DFT results

| Compound | Symmetry | Case | Functional | Remark | Result |
|---|---|---|---|---|---|
| Zr5HfP6 | C2/m, monoclinic | substitutional Ti impurity at the Zr site (site 3 of 3), site fraction 1/15 | HISS | - | density of states within about 0.4 eV of the Fermi level 0.419 states/eV per atom |
| Pb5Sn7Au2Ni6 | Pm, monoclinic | - | WC | - | density of states within about 0.4 eV of the Fermi level 0.440 states/eV per atom |
| Au2Cu3 | P4/m | - | r2SCAN meta-GGA | - | density of states within about 0.4 eV of the Fermi level 0.275 states/eV per atom |
| Mg3Au12In | P4/mmm | Cd substituting for Au (site 4 of 5), 1 in 24 | r2SCAN+D3(BJ)-ATM | - | density of states within about 0.4 eV of the Fermi level 0.309 states/eV per atom |
| Cr2Sr3O8 | R-3m, rhombohedral | - | r2SCAN meta-GGA | - | density of states within about 0.4 eV of the Fermi level 0.380 states/eV per atom; spin polarisation near the Fermi level 100 %; largest spin moment on one atom 0.857 μB |
| Ru2Si | Pnma, orthorhombic | substitutional Li impurity at the Si site, site fraction 1/8 | HSE06 hybrid DFT | - | density of states within about 0.4 eV of the Fermi level 0.572 states/eV per atom |
| PtZrSe2Te2 | P-3m1, trigonal | - | r2SCAN+rVV10 | - | density of states within about 0.4 eV of the Fermi level 0.289 states/eV per atom |
| MgSc3S | Pm-3m | - | BLYP | - | density of states within about 0.4 eV of the Fermi level 0.965 states/eV per atom |
| Ni6VSi | P4/mmm, tetragonal | neutral Ni on the Si site, 32 atoms/cell | DFT (PBEsol) | - | density of states within about 0.4 eV of the Fermi level 0.894 states/eV per atom; spin polarisation near the Fermi level -3.57 %; net spin moment of the cell 0.431 μB; largest spin moment on one atom 0.244 μB |
| SnNb6S8 | P-3, trigonal | substitutional P impurity at the S site (6-fold site), site fraction 1/16 | optB86b-vdW | - | density of states within about 0.4 eV of the Fermi level 0.381 states/eV per atom |
| Al3Pt2 | P-3m1, trigonal | substitutional Na impurity at the Pt site, site fraction 1/18 | HSE06 hybrid DFT | - | density of states within about 0.4 eV of the Fermi level 0.162 states/eV per atom |
| Ta2CSi | P63/mmc | neutral Ta interstitial, 32-atom cell | OFR2 | - | density of states within about 0.4 eV of the Fermi level 0.346 states/eV per atom |
| SnPd4Ba2Sb3 | P-4m2, tetragonal | neutral Ba-site vacancy, 30 atoms/cell | DFT (PBEsol) | - | density of states within about 0.4 eV of the Fermi level 0.536 states/eV per atom |
| Y5CS5 | C2/m, monoclinic | - | r2SCAN-L | - | density of states within about 0.4 eV of the Fermi level 0.211 states/eV per atom |
| Hf3Rh2Co | P4/mmm | - | DFT (PBEsol) | doubtful: a missing or small moment may come from starting with too little spin, or none | density of states within about 0.4 eV of the Fermi level 0.931 states/eV per atom |
| D019 Fe3Ga | P63/mmc | Mg substituting for Fe, 1 in 18 | HISS | - | density of states within about 0.4 eV of the Fermi level 0.279 states/eV per atom; spin polarisation near the Fermi level -20.11 %; net spin moment of the cell 47.61 μB; largest spin moment on one atom 3.038 μB |
| Pd6MnHf | P4/mmm, tetragonal | - | r2SCAN+rVV10 | - | density of states within about 0.4 eV of the Fermi level 0.635 states/eV per atom; spin polarisation near the Fermi level 0.67 %; largest spin moment on one atom 4.310 μB |
| AlGa2N2P | P3m1, trigonal | - | TASK | - | density of states within about 0.4 eV of the Fermi level 0.049 states/eV per atom |
| MnFeB2 | Pmc21 | - | DFT (PBEsol) | - | density of states within about 0.4 eV of the Fermi level 0.596 states/eV per atom; spin polarisation near the Fermi level -41.84 %; largest spin moment on one atom 1.730 μB; energy of mixing from MnB and FeB in the Pnma structure -6.397 meV/atom |
| Ni3IrSc2 | R-3m, rhombohedral | neutral Ni-site vacancy, 24 atoms/cell | DFT (PBEsol) | - | density of states within about 0.4 eV of the Fermi level 0.905 states/eV per atom |
| Zn2Au10Sr | P-1, triclinic | neutral Zn self-interstitial, 26 atoms/cell | r2SCAN meta-GGA | - | density of states within about 0.4 eV of the Fermi level 0.272 states/eV per atom |
| GaIn2Zr | P4/mmm, tetragonal | neutral Ga-site vacancy, 32 atoms/cell | r2SCAN+SOC | - | density of states within about 0.4 eV of the Fermi level 0.418 states/eV per atom |
| Pd2AgTe4 | Fd-3m | Na substituting for Ag, 1 in 8 | PBEsol+SOC | - | density of states within about 0.4 eV of the Fermi level 0.579 states/eV per atom |
| Pd6BaSb4 | P-6m2, hexagonal | substitutional Sn impurity at the Sb site (9-fold site), site fraction 1/12 | DFT (PBEsol) | - | density of states within about 0.4 eV of the Fermi level 0.481 states/eV per atom |
| W5NbTa4 | P4/mmm, tetragonal | substitutional Hf impurity at the Nb site, site fraction 1/4 | MGGAC | - | density of states within about 0.4 eV of the Fermi level 0.783 states/eV per atom |
| Ta2MoZn | P4/mmm | - | r2SCAN meta-GGA | - | density of states within about 0.4 eV of the Fermi level 0.442 states/eV per atom |
| Ti4N2PSb | P-6m2 | C substituting for P, 1 in 4 | HISS | - | density of states within about 0.4 eV of the Fermi level 0.424 states/eV per atom |
| ZnTi2Sb3 | P-4m2, tetragonal | - | MS-B86bl | - | density of states within about 0.4 eV of the Fermi level 0.643 states/eV per atom |
| Pd6Pt2V | Fmmm, orthorhombic | substitutional Cu impurity at the Pt site, site fraction 1/6 | r2SCAN meta-GGA | - | density of states within about 0.4 eV of the Fermi level 0.926 states/eV per atom |
| MnAu7 | C2/m | Mo substituting for Mn, 1 in 4 | r2SCAN meta-GGA | - | density of states within about 0.4 eV of the Fermi level 0.312 states/eV per atom; spin polarisation near the Fermi level 1.88 %; net spin moment of the cell 16.34 μB; largest spin moment on one atom 4.433 μB |
| CuRh4Hf5 | P4/mmm, tetragonal | - | MS1 | - | density of states within about 0.4 eV of the Fermi level 0.770 states/eV per atom |
| AgIrBa2N | P4/mmm, tetragonal | - | MVS | - | density of states within about 0.4 eV of the Fermi level 0.385 states/eV per atom |